First-principles data

When strontium-doped HfO$_2$, monoclinic P21/c polymorph, 3.12% cation-site substitution, 1.56% of O sites vacant as compensation (lattice-matched to the polar phase's (001) plane under +3% biaxial strain, own minimum-energy orientation, cation disorder from a single Hf$_{31}$SrO$_{63}$ SQS) is calculated with r2SCAN+rVV10, the effective coordination number of Sr is 5.7, the mean bond length around Sr is 2.391 Å, the effective coordination number of Hf is 6.5, the mean bond length around Hf is 2.127 Å, the effective coordination number of O is 3.4 and the mean bond length around O is 2.132 Å.
When monoclinic (P21/c) ZrO2 with Sr on 3.12% of the cation sites and compensating vacancies on 1.56% of the O sites (clamped to the polar phase's (111) plane at +1% biaxial strain, in its own lowest orientation, one quasi-random Zr31SrO63 cell) is calculated with r2SCAN+rVV10, the effective coordination number of Sr is 5.8, the mean bond length around Sr is 2.416 Å, the effective coordination number of Zr is 6.6, the mean bond length around Zr is 2.132 Å, the effective coordination number of O is 3.3 and the mean bond length around O is 2.131 Å.